Simulation summary

Crystal & Space group & System & Functional & Remark & Result & experiment \\
\hline
ScNi4Zn & F-43m & - & DFT (LDA) & doubtful: it includes the strain energy of another functional's geometry & formation energy -0.44 eV/atom & - \\
Li3PSe4 & I-42m & - & DFT-PBEsol & - & volume 22.5 Å³/atom & - \\
rutile tungsten dioxide & No. 136 & (100)-plane biaxial strain: -1% & DFT-r2SCAN & - & lattice constant c 2.659 Å; density 10.86 g/cm³; mean distance to the nearest neighbour 1.967 Å; shortest distance from W to its first shell of neighbours 1.967 Å; longest distance from W to its first shell of neighbours 2.047 Å; strain normal to the (100) plane 1.105 % & unstrained WO2 (P21/c): density = 10.8 g/cm³ \\
ordered Hf$_{0.75}$Zr$_{0.25}$O$_{2}$ & No. 121 & (001)-plane biaxial strain: -2% & DFT (LDA) & - & theoretical smallest direct gap 4.468 eV & - \\
Hg$_{2}$MgSTe$_{2}$ & No. 8 & at 2 GPa & PET-OMAD-S (machine-learned potential) & - & volume 29.3 Å³/atom & - \\
stannite-type copper cadmium tin selenide & - & applied [100]–[001] shear of +4.5% & SOGGA & - & energy relative to the unstrained cell 4.292 meV/atom; shear stress 1.299 GPa & - \\
lead sulfide (PbS) & No. 186 & (0001)-plane biaxial strain: +1% & r2SCAN0 & - & theoretical band gap 1.57 eV & unstrained PbS (NaCl type, Fm-3m): band gap = 0.42 eV (300 K, direct) \\
TiZrHf$_{2}$N$_{4}$ & No. 12 & - & DFT-r2SCAN & - & shortest distance from Zr to its first shell of neighbours 2.267 Å; longest distance from Zr to its first shell of neighbours 2.276 Å & - \\